Simulation summary

B1 lead monotelluride; r2SCAN; G-modulus: 26 GPa; Young's modulus: 65 GPa [expt.: shear modulus 22.6 GPa, Young's modulus 56.9 GPa]
ScAl2Ge (space group P4/mmm); r²SCAN+rVV10; G-modulus: 48 GPa; Young's modulus: 121 GPa
orthorhombic Bi₂₄V₂O₄₁ (space group P222, no. 16); r2SCAN; G-modulus: 28 GPa; Young's modulus: 73 GPa
trigonal Y₁₂Si₅S₂₈ (space group P3, no. 143); r2SCAN; G-modulus: 34 GPa; Young's modulus: 87 GPa
Lu2Ni2Hg (space group Cmmm); r2SCAN; G-modulus: 37 GPa; Young's modulus: 98 GPa
trigonal HfTi₄Se₁₀ (space group P3̄m1, no. 164); r²SCAN+rVV10; G-modulus: 25 GPa; Young's modulus: 61 GPa
ScZr2Sb (space group I-4); r2SCAN; G-modulus: 47 GPa; Young's modulus: 121 GPa
orthorhombic YHf₃Ir₂ (space group Pmc2₁, no. 26); r2SCAN; G-modulus: 42 GPa; Young's modulus: 113 GPa